formula & system & theory & remark & integrated IR absorption intensity per cell, polarised along the surface normal [km/mol] \\
\hline
(101) surface of α-cristobalite SiO$_2$ with 4.9 Q³ silanols/nm² & band of the O-H stretch of OH bonded to Si (one mode per cell) at the reacting site before the step O-SiMe3* + ZnEt2 → O-ZnEt* + SiMe3Et (earlier: SiMe3(NMe2) binds at O-H and loses NMe2 as HNMe2), 1.6 nm² per periodic cell & GGA-PBEsol & not checked against measurements & 32 \\